Crystal, Space group, Case, Functional, Density of states N(E) averaged over approximately EF ± 0.2 eV [states/eV per atom]
TaPtS4 (tantalum platinum sulfide), "P2/m, #10", at 1.5 GPa, r²SCAN+D3(BJ), 0.534